Calculated properties

r2SCAN gives Pd substituting for Au (next to 2 Al, 7 Au and 1 Sr) in SrAu10Al2 [P-1] (1 in 20) a unit cell dimension a of 5.518 Å, a b-axis lattice constant of 6.722 Å, a c of 7.707 Å, an avg. dopant–NN distance (10 neighbors) of 2.916 Å and a volume change per atom of -0.712 %.
r2SCAN gives orthorhombic Ti$_{3}$CoRu$_{2}$Si$_{3}$ [Amm2, No. 38] an enthalpy of formation of -0.84 eV per atom.